First-principles data

Q: What does DFT (r2SCAN) give for MgZrPd2Bi2 (space group I-42d) (at 600 K) (remark: metallic, and in good metals electrons carry most of the heat; the lattice part leaves out scattering by electrons, so may be too high)?
A: The κ_ph is 2.3 W m-1 K-1, the isotope-pure lattice thermal conductivity (LTC) is 2.3 W m-1 K-1, the lattice thermal conductivity of a polycrystal with 100 nm grains is 1.6 W m-1 K-1, the phonon thermal diffusivity is 1.3 mm²/s, the isochoric heat capacity Cv is 1.81 MJ/(m³ K) and the heat-capacity-weighted relative anharmonic linewidth (% of phonon frequency) is 2.4.

Q: What does r2SCAN+rVV10 and r2SCAN give for GaSe (space group P-6m2)?
A: The electron polaron coupling constant α is 0.260, the electron polaron binding energy E_p is 7.9 meV, the electron effective mass including polaronic renormalisation is 0.15 m0, the valence-band Fröhlich constant is 0.535, the binding energy of the hole polaron is 16 meV and the polaronic hole mass is 0.38 m0.

Task: estimate the DFT (r2SCAN) result for Zr(PO4)F (space group C2/c, No. 15).
Answer: largest ω_LO among the polar modes 1211 1/cm

Task: estimate the r2SCAN with spin–orbit coupling result for free carriers (electrons) in AgGaSeS (space group Cc, No. 9).
Answer: Seebeck coefficient at room temperature and a carrier concentration of 1e+18 cm⁻³ -248 μV K⁻¹, Seebeck coefficient at room temperature and a carrier concentration of 1e+19 cm⁻³ -91 μV K⁻¹ and Seebeck coefficient at room temperature and a carrier concentration of 1e+20 cm⁻³ -25 μV K⁻¹

Q: What does r2SCAN+U give for SnVO2 (space group C2/m) (remark: may be too low, without LO-TO splitting)?
A: The maximum phonon wavenumber is 581 1/cm.

Task: estimate the DFT (r2SCAN) result for BiCuO3 (space group Pnma, No. 62).
Answer: mean vibrational wavenumber of the Bi sublattice 110 1/cm, mean vibrational wavenumber of the Cu sublattice 283 1/cm and mean vibrational wavenumber of the O sublattice 428 1/cm

Task: estimate the r2SCAN+U and HSE06 result for Mn2O(BO3) (space group P2_1/c, No. 14).
Answer: largest ω_LO among the polar modes 1406 1/cm

Q: What does DFT (r2SCAN) give for Ba2HfF8 (space group Cm, No. 8)?
A: The spontaneous polarisation is 17.1 μC cm⁻², the barrier height for polarisation switching, upper bound is 29.4 meV per atom, the polar double-well depth (upper bound) is 29.4 meV per atom, the ideal polarisation reversal field (upper limit) is 37.3 MV/cm and the E_nonpolar − E_polar is 29.4 meV per atom.

Task: estimate the DFT (r2SCAN) result for MgV2O6 (space group C2/m, No. 12).
Answer: calculated lowest direct bandgap 3.12 eV

Q: What does DFT (r2SCAN) give for Ag2HgSiSe2S2 (space group Fmm2, No. 42)?
A: The maximum longitudinal piezoelectric modulus e is 0.35 C/m², the maximum longitudinal piezoelectric coefficient d_33* is 9.3 pC/N, the max. shear d coefficient is 24.1 pC/N, the unsigned hydrostatic piezo coefficient d_h is 2.1 pC/N, the largest longitudinal open-circuit electric field per unit uniaxial stress is 60.9 mV m/N and the largest squared thickness coupling factor is 0.9 %.

Task: estimate the DFT (r2SCAN) result for perovskite SrHfS3 (space group Pnma).
Answer: vibrational frequency with the highest IR intensity 126 1/cm, maximum IR mode intensity 553 km/mol, total IR intensity 4311 km/mol and largest ω_LO among the polar modes 385 1/cm

Q: What does r2SCAN+U give for Ca6MnO8 (space group Fm-3m, No. 225) (T/K = 600)?
A: The cutoff frequency for 50% of the phonon heat transport in 100 nm grains is 106 1/cm and the cutoff frequency for 90% of the phonon heat transport in 100 nm grains is 279 1/cm.

Task: estimate the DFT (r2SCAN) result for CdCN2 (space group R-3m, No. 166).
Answer: electronic dielectric constant 4.14, ionic contribution to the dielectric constant 6.92, index of refraction (n) 2.03, n_max − n_min 0.647, sub-bandgap reflectance 0.116 and α_e 6.45 Å³ per formula unit

Task: estimate the r2SCAN+rVV10 result for InSbSe2 (space group R-3m, No. 166) (T/K = 300) (remark: metallic, and in good metals electrons carry most of the heat; the lattice part leaves out scattering by electrons, so may be too high).
Answer: κ_ph 1.1 W m-1 K-1, isotope-pure lattice thermal conductivity (LTC) 1.1 W m-1 K-1, lattice thermal conductivity of a polycrystal with 100 nm grains 1.1 W m-1 K-1, phonon thermal diffusivity 0.75 mm²/s, isochoric heat capacity Cv 1.53 MJ/(m³ K) and heat-capacity-weighted relative anharmonic linewidth (% of phonon frequency) 7.6

Task: estimate the DFT (r2SCAN) result for GaNbO4 (space group Pnc2, No. 30) (T/K = 600).
Answer: single-grain lattice thermal conductivity κ_l (a axis, 100 nm grain) 3.1 W m-1 K-1, κ_L along b in a single 100 nm grain 2.8 W m-1 K-1 and intragrain lattice thermal conductivity along c for a grain size of 100 nm 2.0 W m-1 K-1

Q: What does DFT (r2SCAN) give for ZrCuGe (space group Pnma, No. 62)?
A: The T_c (μ* = 0.10) is 0.00 K and the T_c (μ* = 0.16) is 0.00 K.

Task: estimate the r2SCAN+U and PBEsol+U result for Bi3FeO7 (space group P2_1, No. 4) (remark: signs depend on the cell's orientation).
Answer: piezoelectric strain coefficient d34 -1.4 pC/N and piezoelectric strain coefficient d36 0.9 pC/N

Q: What does DFT (r2SCAN) give for Sr6Sc2Al4O15 (space group C2)?
A: The stiffness matrix element C44 is 75.6 GPa, the stiffness matrix element C55 is 80.0 GPa, the stiffness matrix element C66 is 61.4 GPa, the stiffness matrix element C15 is -3.4 GPa, the stiffness matrix element C25 is 3.2 GPa and the stiffness matrix element C35 is -2.1 GPa.

Q: What does DFT (r2SCAN) give for the lithium 1s core state in betaII-Li3VO4 (reference: lithium, in space group 229)?
A: The binding energy relative to the valence band maximum is 51.96 eV, the core-level shift (CLS) is -2.74 eV, the initial-state term of the binding energy shift ΔE_B is -5.20 eV and the screening contribution to the core-level shift is 2.45 eV.

Task: estimate the r2SCAN+U result for MnGaAlO4 (space group Cmcm, No. 63).
Answer: maximum phonon wavenumber 864 1/cm, highest zone-center longitudinal optical phonon frequency 864 1/cm, mean phonon frequency 396 1/cm, Debye characteristic temperature from the first moment of the phonon spectrum 761 K, largest gap in the vibrational density of states (VDOS) 24 1/cm and energy of zero-point lattice vibrations 73.7 meV per atom

Q: What does r2SCAN with spin–orbit coupling give for Tl3BSe3 (space group P2_1/m, No. 11) (remark: The undoped crystal's own electrons and holes change the coefficient by 10 μV/K or more up to 10¹⁸ per cm³ at 900 K, and the second set's often at heavier doping and lower temperature too. Those values hang on the gap, and on giving electrons and holes the same relaxation time. r2SCAN usually makes a gap too narrow. HSE06 gives these bands a gap of 1.10 eV)?
A: The largest principal value of the undoped σ/τ tensor at 600 K is 0.0010 ×10¹⁸ per Ω m s, the largest principal value of the undoped σ/τ tensor at 900 K is 0.038 ×10¹⁸ per Ω m s, the undoped σ/τ along the second-best conducting axis at 600 K is 0.0010 ×10¹⁸ per Ω m s, the undoped σ/τ along the second-best conducting axis at 900 K is 0.037 ×10¹⁸ per Ω m s, the electrical conductivity divided by relaxation time (undoped, third-best conducting axis, 600 K) is 0.00049 ×10¹⁸ per Ω m s and the electrical conductivity divided by relaxation time (undoped, third-best conducting axis, 900 K) is 0.019 ×10¹⁸ per Ω m s.

Q: What does DFT (r2SCAN) give for La3YO6 (space group R-3, No. 148)?
A: The α_V/3 at 100 K is 3.1 10⁻⁶/K, the α_V/3 at 200 K is 6.2 10⁻⁶/K, the α_V/3 at room temperature is 7.4 10⁻⁶/K, the α_V/3 at 400 K is 7.9 10⁻⁶/K, the α_V/3 at 500 K is 8.2 10⁻⁶/K and the α_V/3 at 700 K is 8.4 10⁻⁶/K.

Q: What does r2SCAN+rVV10 give for MgSb2F12 (space group C2, No. 5) (T/K = 300)?
A: The cutoff frequency for 50% of the phonon heat transport in 100 nm grains is 55 1/cm and the cutoff frequency for 90% of the phonon heat transport in 100 nm grains is 214 1/cm.

Task: estimate the HSE06 with spin–orbit coupling result for electrons in CsCuO (space group Cmcm).
Answer: Seebeck coefficient at 900 K and a carrier concentration of 1e+18 cm⁻³ -692 μV K⁻¹, Seebeck coefficient at 900 K and a carrier concentration of 1e+19 cm⁻³ -493 μV K⁻¹, Seebeck coefficient at 900 K and a carrier concentration of 1e+20 cm⁻³ -297 μV K⁻¹ and Seebeck coefficient at 900 K and a carrier concentration of 1e+21 cm⁻³ -116 μV K⁻¹